DFT results

| crystal | symmetry | experiment | theory | result |
|---|---|---|---|---|
| fcc Pd | - | density 12.02 g/cm³ (at STP), a = 3.89 Å (fcc) | PBEsol | calculated density 12.16 g cm⁻³; nearest-neighbor distance averaged over all atoms 2.739 angstrom; a-axis lattice constant 3.874 angstrom; average distance from the Pd site to its 12 nearest neighbors 2.739 angstrom |
| AuFeOSe | Cmme | - | PBE | a-axis lattice constant 5.575 angstrom; b-axis lattice constant 5.588 angstrom; lattice parameter c 8.695 angstrom; calculated density 8.527 g cm⁻³; nearest-neighbor distance averaged over all atoms 2.392 angstrom |